Simulation summary

When the (100) surface of VCo2NiSi5 (space group Imm2) (3.7 Å film) is calculated with r²SCAN, the mean NN distance is 2.246 Å, the slab thickness d between the centres of the outermost atoms is 3.382 Å and the minimum distance between any two atoms is 2.177 Å.

We ran r²SCAN on the (110) surface of MgNb2Ir3 (space group P4/mmm) (6.2 Å film) and found that its mean NN distance is 2.644 Å, its slab thickness d between the centres of the outermost atoms is 4.593 Å and its minimum distance between any two atoms is 2.524 Å.

When the Al1 Ni1 Th1 (10-10) surface (space group P-62m) (film 12.0 angstroms in thickness) is calculated with r²SCAN, the mean NN distance is 2.676 Å, the slab thickness d between the centres of the outermost atoms is 10.93 Å and the minimum distance between any two atoms is 2.503 Å.

We ran GGA-PBEsol on the Er1 O2 Rb1 (11-20) surface (space group R-3m) (film 6.9 angstroms in thickness) and found that its mean NN distance is 2.309 Å, its slab thickness d between the centres of the outermost atoms is 5.870 Å and its minimum distance between any two atoms is 2.083 Å.

We ran r²SCAN on the (001) surface of Au6Cu5In (space group P2/m) (6.6 Å film) and found that its mean NN distance is 2.675 Å, its slab thickness d between the centres of the outermost atoms is 4.603 Å and its minimum distance between any two atoms is 2.646 Å.

We ran HSE on the (110) surface of Ba4GeBr4 (space group C2/m) (13.5 Å film) and found that its mean NN distance is 3.183 Å, its slab thickness d between the centres of the outermost atoms is 13.20 Å and its minimum distance between any two atoms is 2.987 Å.

When the Au2 Ga2 Sn1 Sr1 (11-20) surface (space group P-3m1) (film 9.0 angstroms in thickness) is calculated with r²SCAN, the mean NN distance is 2.739 Å, the slab thickness d between the centres of the outermost atoms is 6.989 Å and the minimum distance between any two atoms is 2.558 Å.

We ran r²SCAN on the B3 Ta1 Ti1 (0 0 1) surface (space group Cmcm) (film 7.7 angstroms in thickness) and found that its mean NN distance is 1.984 Å, its slab thickness d between the centres of the outermost atoms is 6.161 Å and its minimum distance between any two atoms is 1.717 Å.

We ran r²SCAN on the Al5 Ti1 (1 0 0) surface (space group C2/m) (film 11.7 angstroms in thickness) and found that its mean NN distance is 2.759 Å, its slab thickness d between the centres of the outermost atoms is 9.338 Å and its minimum distance between any two atoms is 2.736 Å.

We ran r²SCAN on the In1 Sc1 Zn1 (10-10) surface (space group P-62m) (film 19.7 angstroms in thickness) and found that its mean NN distance is 2.807 Å, its slab thickness d between the centres of the outermost atoms is 18.00 Å and its minimum distance between any two atoms is 2.722 Å.

When the (11-20) surface of Fe2Co3Pd3 (space group P3m1) (4.0 Å film) is calculated with GGA-PBEsol, the mean NN distance is 2.397 Å, the slab thickness d between the centres of the outermost atoms is 2.782 Å and the minimum distance between any two atoms is 2.214 Å.

When the Mg1 Se3 Te1 Zn3 (11-20) surface (space group P3m1) (film 8.2 angstroms in thickness) is calculated with HSE, the mean NN distance is 2.457 Å, the slab thickness d between the centres of the outermost atoms is 6.989 Å and the minimum distance between any two atoms is 2.376 Å.

When the Ag3 P1 Te4 (1 0 0) surface (space group Pmn2_1) (film 8.6 angstroms in thickness) is calculated with HSE, the mean NN distance is 2.611 Å, the slab thickness d between the centres of the outermost atoms is 8.013 Å and the minimum distance between any two atoms is 2.497 Å.

When the Hf2 N2 O1 (0 1 0) surface (space group P2_1/m) (film 6.8 angstroms in thickness) is calculated with HSE, the mean NN distance is 2.000 Å, the slab thickness d between the centres of the outermost atoms is 5.850 Å and the minimum distance between any two atoms is 1.928 Å.

We ran r²SCAN on the (010) surface of PdNiTe (space group Pnma) (5.6 Å film) and found that its mean NN distance is 2.531 Å, its slab thickness d between the centres of the outermost atoms is 4.112 Å and its minimum distance between any two atoms is 2.452 Å.

When the (001) surface of Li2O (space group P42/mnm) (9.2 Å film) is calculated with HSE, the mean NN distance is 1.824 Å, the slab thickness d between the centres of the outermost atoms is 7.476 Å and the minimum distance between any two atoms is 1.741 Å.

When the Cu1 Ga3 In1 (0 1 0) surface (space group P2_1/m) (film 7.8 angstroms in thickness) is calculated with r²SCAN, the mean NN distance is 2.537 Å, the slab thickness d between the centres of the outermost atoms is 6.402 Å and the minimum distance between any two atoms is 2.425 Å.

When the (11-20) surface of TaNbInC (space group P-6m2) (6.3 Å film) is calculated with r²SCAN, the mean NN distance is 2.314 Å, the slab thickness d between the centres of the outermost atoms is 4.682 Å and the minimum distance between any two atoms is 2.058 Å.

When the Cu3Au-type MnPd3 (1 1 1) surface (film 4.4 angstroms in thickness) is calculated with GGA-PBEsol, the mean NN distance is 2.636 Å, the slab thickness d between the centres of the outermost atoms is 2.233 Å and the minimum distance between any two atoms is 2.636 Å.

When the Co1 F6 Pt1 (10-10) surface (space group R-3) (film 7.2 angstroms in thickness) is calculated with r²SCAN, the mean NN distance is 1.885 Å, the slab thickness d between the centres of the outermost atoms is 8.666 Å and the minimum distance between any two atoms is 1.725 Å.

When a (100) film of TaWO4 (about 8 Å thick ({001} on the underlying tetragonal axes), with Nb for the outermost Ta) is calculated with GGA-PBEsol, the mean NN distance is 1.936 Å, the vertical distance between the top and bottom atoms is 7.278 Å and the shortest interatomic distance between a substituted site and the remainder of the film is 1.871 Å.

When the scheelite-type EuVO4 (0 0 1) surface (film 5.7 angstroms in thickness) is calculated with GGA-PBEsol, the mean NN distance is 1.803 Å, the slab thickness d between the centres of the outermost atoms is 4.603 Å and the minimum distance between any two atoms is 1.676 Å.

We ran r2SCAN+D3(BJ) on a two-dimensional (2D) nanosheet of Ni2 S1 Se3 (space group C2/m) (1L nanosheet) and found that its mean NN distance is 2.305 Å, its vertical distance between the top and bottom atoms is 2.805 Å, its lattice constant a is 3.430 Å and its b lattice parameter is 11.88 Å.

When the N3 Sc1 Y2 (0 1 0) surface (space group Immm) (film 7.1 angstroms in thickness) is calculated with HSE, the mean NN distance is 2.306 Å, the slab thickness d between the centres of the outermost atoms is 4.709 Å and the minimum distance between any two atoms is 2.242 Å.

When the Ag3 Au1 S2 (0 1 0) surface (space group Ibam) (film 19.0 angstroms in thickness) is calculated with HSE, the mean NN distance is 2.473 Å, the slab thickness d between the centres of the outermost atoms is 17.05 Å and the minimum distance between any two atoms is 2.360 Å.

When the Co2 P2 Zr1 (1 0 0) surface (space group I4/mmm) (film 5.5 angstroms in thickness) is calculated with GGA-PBEsol, the mean NN distance is 2.248 Å, the slab thickness d between the centres of the outermost atoms is 4.068 Å and the minimum distance between any two atoms is 2.115 Å.

When the C1 Mo1 W1 (10-10) surface (space group P-3m1) (film 10.5 angstroms in thickness) is calculated with r²SCAN, the mean NN distance is 2.081 Å, the slab thickness d between the centres of the outermost atoms is 9.126 Å and the minimum distance between any two atoms is 2.020 Å.

When the Hf1 Nb2 Sn1 (0 1 0) surface (space group P2_1/m) (film 3.6 angstroms in thickness) is calculated with r²SCAN, the mean NN distance is 2.670 Å, the slab thickness d between the centres of the outermost atoms is 2.451 Å and the minimum distance between any two atoms is 2.433 Å.

When the Mo2 Nb4 W3 (10-10) surface (space group P-3m1) (film 11.7 angstroms in thickness) is calculated with r²SCAN, the mean NN distance is 2.662 Å, the slab thickness d between the centres of the outermost atoms is 10.23 Å and the minimum distance between any two atoms is 2.513 Å.

When the EuGe2-type BaSi2 (10-11) surface (film 11.6 angstroms in thickness) is calculated with r²SCAN, the mean NN distance is 2.706 Å, the slab thickness d between the centres of the outermost atoms is 9.656 Å and the minimum distance between any two atoms is 2.380 Å.

When the Mg1 Ta1 Ti1 (1 1 0) surface (space group P4/nmm) (film 6.9 angstroms in thickness) is calculated with r²SCAN, the mean NN distance is 2.795 Å, the slab thickness d between the centres of the outermost atoms is 4.525 Å and the minimum distance between any two atoms is 2.650 Å.

When the P4 Sn3 (11-20) surface (space group R-3m) (film 10.2 angstroms in thickness) is calculated with r²SCAN, the mean NN distance is 2.361 Å, the slab thickness d between the centres of the outermost atoms is 8.453 Å and the minimum distance between any two atoms is 2.158 Å.